Simulation summary

When P-site-doped AlP (F-43m) with 3.8×10²⁰ Se atoms per cm³ (1.56% of that sublattice) (periodic neutral impurities, r2SCAN lattice of the undoped host, spin-orbit coupling neglected) is calculated with LAK on r2SCAN geometries (remark: the same calculation in HSE06 missed its lab check), the rigid-band conductivity effective mass of the pure host at the same free-electron density is 0.419 m₀ and the unscreened plasma energy of the undoped host in the rigid-band approximation at the same electron concentration is 1.12 eV.
When InAlP2 (P-4m2) with C replacing 6.25% of the P atoms, i.e. 1.4×10²¹ C atoms per cm³ (ordered alloy supercell, periodic charge-neutral doping, pristine r2SCAN lattice constants, SOC not included) is calculated with HSE06 on r2SCAN geometries (remark: this method missed its lab check), the optical effective mass m*_opt (undoped host, rigid bands, same hole concentration) is 0.667 m₀ and the unscreened plasmon energy of the undoped host at matched hole density in the rigid-band approximation (RBA) is 1.68 eV.
We ran DFT-r2SCAN on BAs (F-43m) with Zn on 1.56% of the B sites (5.7×10²⁰ cm⁻³) (periodic array of neutral dopants, at the undoped r2SCAN lattice, no spin-orbit coupling) (remark: the same calculation in HSE06 missed its lab check) and found that its optical effective mass m*_opt (undoped host, rigid bands, same hole concentration) is 0.327 m₀ and its unscreened plasmon energy of the undoped host at matched hole density in the rigid-band approximation (RBA) is 1.55 eV.
We ran TASK on r2SCAN geometries on GaAlAs2 in the P-4m2 structure with 6.25% substitution of Al by Zn (6.8×10²⁰ cm⁻³) (ordered alloy supercell, periodic charge-neutral doping, pristine r2SCAN lattice constants, SOC not included) (remark: the same calculation in HSE06 missed its lab check) and found that its optical effective mass m*_opt (undoped host, rigid bands, same hole concentration) is 0.479 m₀ and its unscreened plasmon energy of the undoped host at matched hole density in the rigid-band approximation (RBA) is 1.40 eV.
We ran DFT-r2SCAN on bulk BAs (F-43m) in which Be substitutes for 3.12% of the B (N_Be = 1.1×10²¹ cm⁻³) (periodic neutral impurities, r2SCAN lattice of the undoped host, spin-orbit coupling neglected) (remark: the same calculation in HSE06 missed its lab check) and found that its optical effective mass m*_opt (undoped host, rigid bands, same hole concentration) is 0.347 m₀ and its unscreened plasmon energy of the undoped host at matched hole density in the rigid-band approximation (RBA) is 2.13 eV.
When Ga-site-doped GaP (F-43m) with 7.7×10²⁰ Zn atoms per cm³ (3.12% of that sublattice) (periodic neutral impurities, r2SCAN lattice of the undoped host, spin-orbit coupling neglected) is calculated with DFT-r2SCAN (remark: the same calculation in HSE06 missed its lab check), the optical effective mass m*_opt (undoped host, rigid bands, same hole concentration) is 0.456 m₀ and the unscreened plasmon energy of the undoped host at matched hole density in the rigid-band approximation (RBA) is 1.53 eV.
When 2H-phase MoTe2 (P63/mmc) with 3.12% V-for-Mo substitution (dopant concentration 4.1×10²⁰ cm⁻³) (bulk layered material, ordered neutral dopants, lattice constants fixed at pristine r2SCAN+rVV10 values, SOC neglected) is calculated with r2SCAN on r2SCAN+rVV10 geometries (remark: the same calculation in HSE06 missed its lab check), the optical effective mass m*_opt (undoped host, rigid bands, same hole concentration) is 1.33 m₀ and the unscreened plasmon energy of the undoped host at matched hole density in the rigid-band approximation (RBA) is 0.649 eV.
When magnesium-doped c-BN (F-43m) (Mg on 6.25% of B sites, 5.3×10²¹ Mg atoms per cm³) (periodic neutral impurities, r2SCAN lattice of the undoped host, spin-orbit coupling neglected) is calculated with TASK on r2SCAN geometries (remark: the same calculation in HSE06 missed its lab check), the optical effective mass m*_opt (undoped host, rigid bands, same hole concentration) is 0.723 m₀ and the unscreened plasmon energy of the undoped host at matched hole density in the rigid-band approximation (RBA) is 3.18 eV.
We ran LAK on r2SCAN geometries on 1.4×10²¹ cm⁻³ Mg-doped InAlP2 (P-4m2 host, Al-site dopant fraction 12.5%) (ordered alloy supercell, periodic charge-neutral doping, pristine r2SCAN lattice constants, SOC not included) (remark: the same calculation in HSE06 missed its lab check) and found that its optical effective mass m*_opt (undoped host, rigid bands, same hole concentration) is 0.733 m₀ and its unscreened plasmon energy of the undoped host at matched hole density in the rigid-band approximation (RBA) is 1.60 eV.
When InAlP2 (P-4m2) with Te replacing 6.25% of the P atoms, i.e. 1.4×10²¹ Te atoms per cm³ (ordered alloy supercell, periodic charge-neutral doping, pristine r2SCAN lattice constants, SOC not included) is calculated with LAK on r2SCAN geometries (remark: the same calculation in HSE06 missed its lab check), the rigid-band conductivity effective mass of the pure host at the same free-electron density is 0.489 m₀ and the unscreened plasma energy of the undoped host in the rigid-band approximation at the same electron concentration is 1.96 eV.
We ran TASK on r2SCAN+rVV10 geometries on 2H-phase WSe2 (P63/mmc) with 2.08% Cl-for-Se substitution (dopant concentration 6.7×10²⁰ cm⁻³) (bulk layered material, ordered neutral dopants, lattice constants fixed at pristine r2SCAN+rVV10 values, SOC neglected) (remark: the same calculation in HSE06 missed its lab check) and found that its rigid-band conductivity effective mass of the pure host at the same free-electron density is 0.569 m₀ and its unscreened plasma energy of the undoped host in the rigid-band approximation at the same electron concentration is 1.28 eV.
We ran DFT-r2SCAN on P-site-doped GaP (F-43m) with 3.9×10²⁰ S atoms per cm³ (1.56% of that sublattice) (periodic neutral impurities, r2SCAN lattice of the undoped host, spin-orbit coupling neglected) (remark: the same calculation in HSE06 missed its lab check) and found that its rigid-band conductivity effective mass of the pure host at the same free-electron density is 0.396 m₀ and its unscreened plasma energy of the undoped host in the rigid-band approximation at the same electron concentration is 1.16 eV.
When 2H-phase MoSe2 (P63/mmc) with 2.08% Br-for-Se substitution (dopant concentration 6.7×10²⁰ cm⁻³) (bulk layered material, ordered neutral dopants, lattice constants fixed at pristine r2SCAN+rVV10 values, SOC neglected) is calculated with LAK on r2SCAN+rVV10 geometries (remark: the same calculation in HSE06 missed its lab check), the rigid-band conductivity effective mass of the pure host at the same free-electron density is 0.682 m₀ and the unscreened plasma energy of the undoped host in the rigid-band approximation at the same electron concentration is 1.17 eV.
When 1.4×10²¹ cm⁻³ Si-doped GaAlAs2 (P-4m2 host, Al-site dopant fraction 12.5%) (ordered alloy supercell, periodic charge-neutral doping, pristine r2SCAN lattice constants, SOC not included) is calculated with TASK on r2SCAN geometries (remark: the same calculation in HSE06 missed its lab check; the sampled k-points may miss some valleys), the m*_e,opt of the undoped host at matched carrier density with jellium compensation is 0.377 m₀ and the bare plasma frequency ω_p of the dopant-free host with equally many electrons in jellium is 2.24 eV.
We ran r2SCAN on r2SCAN+rVV10 geometries on 2H-phase WSe2 (P63/mmc) with 1.56% Cl-for-Se substitution (dopant concentration 5.0×10²⁰ cm⁻³) (bulk layered material, ordered neutral dopants, lattice constants fixed at pristine r2SCAN+rVV10 values, SOC neglected) (remark: the same calculation in HSE06 missed its lab check) and found that its rigid-band conductivity effective mass of the pure host at the same free-electron density is 0.563 m₀ and its unscreened plasma energy of the undoped host in the rigid-band approximation at the same electron concentration is 1.11 eV.
When HfS2, P-3m1 phase, with 2.08% of S replaced by Cl (6.2 × 10^20 cm^-3) (bulk layered material, ordered neutral dopants, lattice constants fixed at pristine r2SCAN+rVV10 values, SOC neglected) is calculated with HSE06 on r2SCAN+rVV10 geometries (remark: this method missed its lab check), the rigid-band conductivity effective mass of the pure host at the same free-electron density is 0.663 m₀ and the unscreened plasma energy of the undoped host in the rigid-band approximation at the same electron concentration is 1.14 eV.
When Al-site-doped AlP (F-43m) with 7.6×10²⁰ Be atoms per cm³ (3.12% of that sublattice) (periodic neutral impurities, r2SCAN lattice of the undoped host, spin-orbit coupling neglected) is calculated with HSE06 on r2SCAN geometries (remark: this method missed its lab check), the optical effective mass m*_opt (undoped host, rigid bands, same hole concentration) is 0.616 m₀ and the unscreened plasmon energy of the undoped host at matched hole density in the rigid-band approximation (RBA) is 1.30 eV.
When AlAs (F-43m) with Mg on 3.12% of the Al sites (6.8×10²⁰ cm⁻³) (periodic array of neutral dopants, at the undoped r2SCAN lattice, no spin-orbit coupling) is calculated with TASK on r2SCAN geometries (remark: the same calculation in HSE06 missed its lab check), the optical effective mass m*_opt (undoped host, rigid bands, same hole concentration) is 0.554 m₀ and the unscreened plasmon energy of the undoped host at matched hole density in the rigid-band approximation (RBA) is 1.30 eV.
We ran HSE06 on r2SCAN geometries on Si3Ge in the P-4m2 structure with 3.12% substitution of Ge by Tl (3.8×10²⁰ cm⁻³) (ordered alloy supercell, periodic charge-neutral doping, pristine r2SCAN lattice constants, SOC not included) (remark: this method missed its lab check) and found that its optical effective mass m*_opt (undoped host, rigid bands, same hole concentration) is 0.331 m₀ and its unscreened plasmon energy of the undoped host at matched hole density in the rigid-band approximation (RBA) is 1.25 eV.
We ran TASK on r2SCAN geometries on InAlP2 in the P-4m2 structure with 3.12% substitution of Al by Zn (3.4×10²⁰ cm⁻³) (ordered alloy supercell, periodic charge-neutral doping, pristine r2SCAN lattice constants, SOC not included) (remark: the same calculation in HSE06 missed its lab check) and found that its optical effective mass m*_opt (undoped host, rigid bands, same hole concentration) is 0.580 m₀ and its unscreened plasmon energy of the undoped host at matched hole density in the rigid-band approximation (RBA) is 0.899 eV.